First-principles data

Crystal	Symmetry	Theory	Theoretical minimum direct band gap [eV]	lab value
WO3	Pm-3m	DFT (PBE)	1.781	WO3 (P21/c): smallest direct gap = 3.5 eV (direct optical gap, photoelectrochemical)